According to r2SCAN on HSE06 geometries, W on Hf's site next to interstitial H in monoclinic HfO2 (P21/c) (charge -1, spin 1, about C1 symmetry, nucleus: O with 1 W at 2.01 Å and 2 Hf at 2.01 to 2.08 Å, 2.01 Å from the atom with the most spin) has a ¹⁷O NQCC of -1.85 MHz and a ∫(ρ↑ − ρ↓) dV over the atom's Voronoi cell of 0.094 electrons.